| compound | symmetry | system | observed | functional | remark | result |
|---|---|---|---|---|---|---|
| C$_{7}$H$_{4}$Br$_{2}$S | P2$_{1}$/m, monoclinic | - | - | r²SCAN+rVV10 | doubtful | hole mass (harmonic mean over directions) 3.568 m_e |
| KAlSe$_{2}$ | C2/c, monoclinic | at the lattice parameters of KFeSe$_{2}$ | - | DFT-PBEsol | - | hole mass (harmonic mean over directions) 0.720 m_e |
| LaGeO2Br | I4mm | - | - | DFT-r2SCAN | - | hole mass (harmonic mean over directions) 1.477 m_e |
| wurtzite ZnTe | - | under uniaxial strain of +2% in the [11$\bar{2}$0] direction | unstrained ZnTe (zincblende, F-43m): hole mass 0.68 m_e (300 K) | DFT (LDA) | - | hole mass (harmonic mean over directions) 0.234 m_e; energy relative to the unstrained cell 2.033 meV/atom; uniaxial stress, positive in tension 1.156 GPa |
| SiCl2F3I | Cmce | at 2 GPa | - | N12 | - | hole mass (harmonic mean over directions) 1.226 m_e |
| Li$_{2}$NbVS$_{4}$ | P$\bar{6}$m2, hexagonal | - | - | DFT-PBEsol | - | hole mass (harmonic mean over directions) 0.826 m_e; shear modulus (Hill average) 63.64 GPa; Young's modulus (Hill average) 153.7 GPa; elastic constant C11 202.0 GPa; elastic constant C12 51.78 GPa |
| CsZnBiBr$_{6}$ | P$\bar{3}$1c, trigonal | - | - | DFT-r2SCAN | - | hole mass (harmonic mean over directions) 4.888 m_e |
| CuV$_{2}$O$_{6}$ | P$\bar{1}$, triclinic | - | - | DFT-PBEsol | doubtful | hole mass (harmonic mean over directions) 3.850 m_e |
| Mg$_{3}$Cd$_{2}$ZnTe$_{6}$ | P$\bar{4}$m2, tetragonal | - | - | DFT (LDA) | - | hole mass (harmonic mean over directions) 0.277 m_e |
| Sr3RhC3P2N | Pm | - | - | DFT-r2SCAN | doubtful: the gap is so narrow that the bands may be inverted | hole mass (harmonic mean over directions) 0.596 m_e |
| RbK2Cu3P2 | R-3m | - | - | DFT-r2SCAN | - | hole mass (harmonic mean over directions) 0.838 m_e |
| C | C2/m, monoclinic | under uniaxial strain of +1% in the [100] direction | C (diamond, Fd-3m): hole mass 1.1 m_e (single crystal, effective mass from Hall data, natural p-type, Hall measurements) | DFT-PBEsol | - | hole mass (harmonic mean over directions) 0.534 m_e; energy relative to the unstrained cell 2.059 meV/atom; uniaxial stress, positive in tension 11.12 GPa |